Computed values

Q: What does DFT (PBEsol) give for LaAl2SnSi (space group Cmcm, No. 63)?
A: The volume is 22 Å^3/atom.

Task: estimate the r2SCAN meta-GGA result for Sr2PdAg (space group P21/m).
Answer: volume 29 Å^3/atom

Q: What does r2SCAN meta-GGA give for Ga3AlP2As2 (space group Pm)?
A: The volume is 22 Å^3/atom.

Task: estimate the PET-OMat-S (machine-learned potential) result for Sc3BiN (space group R-3m, No. 166).
Answer: volume 18 Å^3/atom

Q: What does HSE06 hybrid DFT give for Rh6NiPt (space group Cmmm) (remark: doubtful)?
A: The volume is 14 Å^3/atom.

Task: estimate the HSE06 hybrid DFT result for Mg3N2 (space group P6_3/mmc, No. 194).
Answer: volume 12 Å^3/atom

Task: estimate the r2SCAN meta-GGA result for Au3Sb2 (space group R-3m, No. 166).
Answer: volume 22 Å^3/atom

Task: estimate the DFT (PBEsol) result for Mg4Sc5Ni (space group P4/mmm, No. 123).
Answer: volume 21 Å^3/atom

Task: estimate the MS2 result for InAlGa2P3As (space group Pm, No. 6).
Answer: volume 22 Å^3/atom

Task: estimate the r2SCAN meta-GGA result for HfNbSn (space group I4/mmm, No. 139).
Answer: volume 21 Å^3/atom

Task: estimate the DFT (PBEsol) result for WCuAl (space group P3_112, No. 151).
Answer: volume 14 Å^3/atom

Task: estimate the r2SCAN meta-GGA result for KInSe (space group Cmcm, No. 63).
Answer: volume 32 Å^3/atom